First-principles data

* cleavage of the Si–O bond in Si(CH3)(OH)2-OSiH3, a molecular model of low-k organosilicate glass, by aqueous H3PO4, 1 M etchant, 6 more waters treated explicitly, associative channel: PBE0-D3(BJ)/SMD//B3LYP-D4 (remark: this method missed its lab check; a structure keeps a stray imaginary mode) ΔG of the adduct intermediate with respect to the separate reactants at 25 °C 70.2 kJ mol⁻¹